Si3Ge (space group P-4m2) in which Bi replaces 1.56% of the Ge atoms (1.9×10²⁰ cm⁻³), ordered alloy, periodic array of neutral dopants, at the undoped r2SCAN lattice, no spin-orbit coupling
functional: r2SCAN
remark: not checked against measurements
doping-induced valence band edge shift (aligned at the host cores): -0.007 eV
Bloch spectral weight of the VB edge: 100 %
fraction of the valence band edge state on bismuth: 0.5 %
ΔE_C on doping (host-core aligned): -0.067 eV
unfolded weight at the conduction band edge E_c: 94 %
Bi character of the CBM: 3.6 %

W-doped InGaZnO4 (R3m, 4% of Zn sites, 4.9×10²⁰ cm⁻³), crystal with Ga and Zn in separate layers, periodic array of neutral dopants, at the undoped r2SCAN lattice, site symmetry 3m, no spin-orbit coupling
functional: TASK on r2SCAN geometries
remark: not checked against measurements
doping-induced valence band edge shift (aligned at the host cores): -0.034 eV
Bloch spectral weight of the VB edge: 82 %
fraction of the valence band edge state on tungsten: 0.1 %
energy of the minority-spin valence band edge relative to the majority-spin edge: 0.001 eV
ΔE_C on doping (host-core aligned): -0.074 eV
unfolded weight at the conduction band edge E_c: 99 %

cubic BN (F-43m) with Se on 3.12% of the N sites (2.7×10²¹ cm⁻³), periodic array of neutral dopants, at the undoped r2SCAN lattice, no spin-orbit coupling
functional: TASK on r2SCAN geometries
remark: not checked against measurements
doping-induced valence band edge shift (aligned at the host cores): 0.181 eV
Bloch spectral weight of the VB edge: 89 %
fraction of the valence band edge state on selenium: 9.6 %
ΔE_C on doping (host-core aligned): -0.263 eV
unfolded weight at the conduction band edge E_c: 98 %
Se character of the CBM: 6.1 %

InP (F-43m) with Al replacing 1.56% of the In atoms (3.1×10²⁰ cm⁻³), periodic array of neutral dopants, at the undoped r2SCAN+rVV10 lattice, no spin-orbit coupling
functional: TASK on r2SCAN geometries
remark: not checked against measurements
doping-induced valence band edge shift (aligned at the host cores): -0.011 eV
Bloch spectral weight of the VB edge: 99 %
fraction of the valence band edge state on aluminum: 0.1 %
ΔE_C on doping (host-core aligned): 0.007 eV
unfolded weight at the conduction band edge E_c: 100 %
Al character of the CBM: 0.3 %

heavily tin-doped AlP (F-43m, 1.5×10²¹ dopant atoms/cm³ on 6.25% of the aluminum sites), periodic array of neutral dopants, at the undoped r2SCAN lattice, no spin-orbit coupling
functional: HSE06 on r2SCAN geometries
remark: not checked against measurements
doping-induced valence band edge shift (aligned at the host cores): -0.080 eV
Bloch spectral weight of the VB edge: 98 %
fraction of the valence band edge state on tin: 1.7 %
ΔE_C on doping (host-core aligned): -0.150 eV
unfolded weight at the conduction band edge E_c: 99 %
Sn character of the CBM: 7.9 %

AlAs (F-43m) with Se replacing 3.12% of the As atoms (6.8×10²⁰ cm⁻³), periodic array of neutral dopants, at the undoped r2SCAN lattice, no spin-orbit coupling
functional: TASK on r2SCAN geometries
remark: not checked against measurements
doping-induced valence band edge shift (aligned at the host cores): -0.061 eV
Bloch spectral weight of the VB edge: 98 %
fraction of the valence band edge state on selenium: 1.1 %
ΔE_C on doping (host-core aligned): -0.082 eV
unfolded weight at the conduction band edge E_c: 99 %
Se character of the CBM: 2.5 %

GaAs (F-43m) with Sn replacing 3.12% of the As atoms (6.9×10²⁰ cm⁻³), periodic array of neutral dopants, at the undoped r2SCAN lattice, no spin-orbit coupling
functional: LAK on r2SCAN geometries
remark: not checked against measurements
doping-induced valence band edge shift (aligned at the host cores): 0.250 eV
Bloch spectral weight of the VB edge: 78 %
fraction of the valence band edge state on tin: 14 %
ΔE_C on doping (host-core aligned): 0.053 eV
unfolded weight at the conduction band edge E_c: 87 %
Sn character of the CBM: 0.2 %

Si3Ge:V (P-4m2, [V] = 7.5×10²⁰ cm⁻³, 2.08% of Si sites), ordered alloy, periodic array of neutral dopants, site beside 2 Si and 2 Ge, at the undoped r2SCAN lattice, site symmetry mm2, no spin-orbit coupling
functional: r2SCAN
remark: not checked against measurements; another form is close in energy, and other methods may prefer it
doping-induced valence band edge shift (aligned at the host cores): -0.173 eV
Bloch spectral weight of the VB edge: 78 %
fraction of the valence band edge state on vanadium: 14 %
energy of the minority-spin valence band edge relative to the majority-spin edge: 0.129 eV
ΔE_C on doping (host-core aligned): 0.079 eV
unfolded weight at the conduction band edge E_c: 88 %

wurtzite-phase CdS (P6_3mc) with an In concentration of 2.8×10²⁰ cm⁻³ (1.39% of the Cd sites), periodic array of neutral dopants, at the undoped r2SCAN+rVV10 lattice, no spin-orbit coupling
functional: r2SCAN
remark: not checked against measurements
doping-induced valence band edge shift (aligned at the host cores): -0.021 eV
Bloch spectral weight of the VB edge: 99 %
fraction of the valence band edge state on indium: 0.0 %
ΔE_C on doping (host-core aligned): -0.058 eV
unfolded weight at the conduction band edge E_c: 98 %
In character of the CBM: 3.2 %

V-doped ZnO (P63mc, 6.25% of Zn sites substituted, 2.6×10²¹ cm⁻³), periodic array of neutral dopants, at the undoped r2SCAN lattice, no spin-orbit coupling
functional: TASK on r2SCAN geometries
remark: not checked against measurements; dopant states pin the Fermi level, so the carrier count is an estimate
doping-induced valence band edge shift (aligned at the host cores): -0.038 eV
Bloch spectral weight of the VB edge: 74 %
fraction of the valence band edge state on vanadium: 0.2 %
energy of the minority-spin valence band edge relative to the majority-spin edge: 0.006 eV
ΔE_C on doping (host-core aligned): -0.028 eV
unfolded weight at the conduction band edge E_c: 98 %